Simulation summary

sinoite (N2OSi2), hydrogen–oxygen defect pair (H_i–O_N), charge 0, C1 symmetry, local vibrational mode: the 2nd highest of 2, a bend or wag of H across its bond to Si, in a phonon gap by r2SCAN → fractional contribution of the defect's hydrogen atom to the kinetic energy of the mode 0.43, kinetic energy fraction of the mode localized on a Si neighbor at 1.46 Å from the defect H 0.17, normalised kinetic energy distribution (KED) weight of the N atom contributing more to the mode out of 2 nearby 0.11, modal KE fraction (nearby N, lower value of 2) 0.10
cubic O3Sc2, interstitial hydrogen (H_i), charge +1, C1 symmetry, local vibrational mode: the highest of 3, mainly a stretch of O-H by r2SCAN → fractional contribution of the defect's hydrogen atom to the kinetic energy of the mode 0.94, fractional contribution to the kinetic energy of the mode from one oxygen atom located 1.00 Å from the defect hydrogen 0.06, vibration angle of the defect's H atom from a ⟨111⟩ direction 10 degrees
alpha-quartz SiO2 in P3221, P on Si's site next to a vacancy of O, charge -1, C1 symmetry, local vibrational mode: the 2nd highest of 2, mostly of atoms other than the defect's P, in a phonon gap by r2SCAN (remark: may lie within the host's longitudinal optical band) → fractional contribution to the kinetic energy of the mode from one oxygen atom located 1.67 Å from the defect phosphorus 0.37, fractional contribution to the kinetic energy of the mode from one oxygen atom located 1.66 Å from the defect phosphorus 0.25, normalised kinetic energy distribution (KED) weight of the Si atom contributing more to the mode out of 2 nearby 0.19, modal KE fraction (nearby Si, lower value of 2) 0.11
wurtzite GaN, hydrogen–germanium defect pair (H_i–Ge_Ga), charge 0, Cs symmetry, local vibrational mode: the highest of 3, mainly a stretch of Ge-H by r2SCAN → fractional contribution of the defect's hydrogen atom to the kinetic energy of the mode 0.98, tilt of the defect H atom's oscillation direction away from the c-axis 72 degrees